Computed values

Crystal	System	Theory	Remark	Initial-state O 1s core-level binding energy shift relative to the O average in the defect-free film [eV]	Change in the atom's initial-state O 1s binding energy on introducing the defect [eV]
low-density amorphous InGaZnO₄ (4.75 g/cm³)	O atom (bonded to 2 In, 1 Ga and 1 Zn; 3.61 Å from the defect) at interstitial H (charge -1; as H on metal; nearest metals Ga at 1.7 Å, Zn at 1.8 Å, Ga at 3.1 Å, In at 3.4 Å and In at 3.5 Å)	r²SCAN	not checked against measurements; a learned potential made the glass; usually not the lowest form at this charge; without the cell's charged background, about 0.2 eV higher per unit of positive charge; with the core hole its sign may differ	-0.10	-0.37